Calculated properties

Within hybrid DFT (HSE06), a Pt<sub>Ti</sub> center in tausonite (TiSrO<sub>3</sub>) (1 of 8 replaced) is found to have a calculated widest gap near the Fermi level of 3.333 eV and a calculated gap between filled and empty levels of 3.333 eV. When undoped TiSrO3 (cubic perovskite, Pm-3m) is measured, the band gap is 3.3 eV (indirect, approximate).

Within hybrid DFT (HSE06), BaPb4Te4S [Immm] is found to have an energy of mixing from BaPb4Te5 and BaPb4S5 in the Immm structure of 12.76 meV/atom.

The (100) face of Sn<sub>2</sub>Ga<sub>3</sub>Au<sub>8</sub> [C2/m] (6.7 Å thin film) was studied in hybrid DFT (HSE06), where its work function equals 4.5 eV.

A Se<sub>S</sub> center (next to 2 Ta and 1 W) in WTa<sub>3</sub>S<sub>6</sub>Te<sub>2</sub> [P1] (1 of 24 replaced) was studied in DFT-LDA, where its density of states within about 0.4 eV of the Fermi level equals 0.547 states/eV per atom.

Within DFT (r2SCAN), an In<sub>i</sub><sup>×</sup> center in In<sub>3</sub>Sr<sub>9</sub>O<sub>2</sub> [P-3m1] (periodic cell with 28 atoms) is found to have a largest shift of a host atom of 0.296 Å.

GaZn<sub>3</sub>Pd<sub>2</sub>Ir<sub>4</sub>Fe<sub>2</sub>Ti<sub>4</sub> [Fmm2] was studied in MACE-MPA-0 (machine-learned potential), where its energy of formation equals -0.6 eV per atom.

A V<sub>As</sub><sup>×</sup> center (site 1 of 2) in Ga<sub>2</sub>PAs [Pmc2<sub>1</sub>] (periodic cell with 32 atoms) was studied in DFT (PBEsol) (remark: doubtful), where its net spin moment of the cell equals 0.182 μB and its largest spin moment on one atom equals 0.020 μB.

Within PBEsol+D3(BJ), CuGe<sub>2</sub>P<sub>3</sub> [Imm2] is found to have a density of states within about 0.4 eV of the Fermi level of 0.118 states/eV per atom.

Within MS-PBEl, a Sb<sub>Si</sub> center (site 4 of 5) in MoSi<sub>5</sub>C<sub>6</sub> [P3m1] (1 of 20 replaced) (remark: doubtful: it includes the strain energy of another functional's geometry) is found to have a substitution energy of 3.8 eV.

In<sub>4</sub>Ag<sub>4</sub>Se<sub>3</sub>S<sub>5</sub> [P1] was studied in hybrid DFT (HSE06), where its mean distance from Se to its 4 nearest neighbours equals 2.636 Å.

Zn<sub>3</sub>Hg<sub>2</sub>Te<sub>5</sub> [Cm] was studied in DFT (PBEsol) (remark: without LO-TO splitting), where its top optical phonon equals 182 cm⁻¹.

Within hybrid DFT (HSE06), a neutral N vacancy (site 3 of 4) in B3N2As [P3m1] (48-atom cell, from the pure elements) (remark: doubtful: it includes the strain energy of another functional's geometry) is found to have a defect formation energy of 5.6 eV.

ZnAuPdSc [F-43m] was studied in r²SCAN+D3(BJ), where its energy of formation equals -0.7 eV per atom.

Fe<sub>12</sub>SiGe<sub>3</sub> [Pm-3m] was studied in DFT (PBEsol), where its density equals 8.621 g/cm³, its mean distance to the nearest neighbour equals 2.415 Å, its lattice constant a equals 5.609 Å, its mean distance from Ge to its 8 nearest neighbours equals 2.438 Å and its mean distance from Si to its 8 nearest neighbours equals 2.400 Å.

Within vdW-DF2, the (110) face of NiPt<sub>2</sub>Fe<sub>2</sub>Mn [P4/mmm] (7.6 Å thin film) (remark: not the ground state) is found to have a work function of 4.7 eV.

The (110) surface of La2NSeF [C2/m] (7.6 Å film) was studied in hybrid DFT (HSE06) (remark: doubtful: the cells may differ in a second way, such as a distortion that only some of them made, so their differences needn't come from the stated change), where its electron affinity equals 1.5 eV.

Within r²SCAN+rVV10, the (10-11) face of Sc<sub>4</sub>S [R-3m] (11.7 Å thin film) is found to have a surface energy of 1.3 J/m².

Within DFT (PBEsol), AlNiHf [P-62m] is found to have a volume of 15 Å³ per atom.

Within DFT (r2SCAN), the (100) surface of CaLa2Ni2 [Cmmm] (6.2 Å film) is found to have a mean distance to the nearest neighbour of 2.789 Å, a distance between the film's outermost nuclei of 5.218 Å and a shortest distance between two atoms of 2.547 Å.

A Cl<sub>O</sub> center (4-fold site) in CrKS<sub>2</sub>O<sub>8</sub> [P-3] (1 of 24 replaced) was studied in DFT (PBEsol), where its calculated gap between filled and empty levels equals 0.538 eV.

MoBr<sub>3</sub> [Pmmn] was studied in r²SCAN+rVV10, where its largest spin moment on one atom equals 2.111 μB.

Within r²SCAN+D3(BJ), a neutral Se vacancy (site 1 of 3) in Hf2Se3Te [C2/m] (24-atom cell) is found to have a mean outward shift of the defect site's first shell of neighbours of 0.044 Å and a largest shift of a host atom of 0.059 Å.

Hf6C3O2 [C2/m] was studied in MACE-MPA-0 (machine-learned potential), where its energy of formation equals -1.6 eV per atom.

Within HISS, a (010)-cut slab of Cu<sub>5</sub>Pd<sub>6</sub>Ta (thickness ≈ 12 Å, indexed as {110} in the underlying tetragonal cell) is found to have a calculated band gap of 0.0 eV.